CsRbTeSe in P3m1, neutral Te interstitial, 36-atom cell, from the pure elements
functional: AM05
remark: doubtful: it includes the strain energy of another functional's geometry
defect formation energy: 0.8 eV